First-principles data

formula & symmetry & case & method & remark & result & experiment \\
\hline
monoclinic HfO2 & P21/c & +2.25% shear strain between [001] and [010] & evGW@r2SCAN & - & calculated Eg 6.44 eV & unstrained HfO2 (monoclinic, P21/c): band gap = 5.8 eV \\
W2N (ditungsten nitride) & P63/mmc, no. 194 & (10-10) plane strained biaxially by +4.5%, remaining dimensions unchanged & r2SCAN & - & lowest zone-center optical phonon frequency (negative if imaginary) 43.14 cm^-1 & - \\
beta-tritin tetranitride & - & - & LDA & - & volume per atom 15.9 Å3/atom & - \\
Sn3Ge3Pb2 & R3m & - & SCAN+rVV10 & doubtful: it includes the strain energy of another functional's geometry & formation energy from the elements 0.11 eV/atom & - \\
Cu2Ru3W & P4/mmm, no. 123 & - & HSE06 & - & volume per atom 13.4 Å3/atom & - \\
Al3Ru4Ta & P4/mmm, no. 123 & - & PBEsol & - & bulk modulus B 238 GPa & - \\
NbRbS3 & Cmc21, no. 36 & - & PBEsol & doubtful: the gap is so narrow that the bands may be crossed or inverted & calculated minimum direct band gap 0.100 eV & - \\
PbAg3Ba & Fmm2, no. 42 & - & SevenNet-0 (machine-learned potential) & doubtful: it relaxed to a cell whose proportions differ from the given one's by over 8% & volume per atom 27.8 Å3/atom & - \\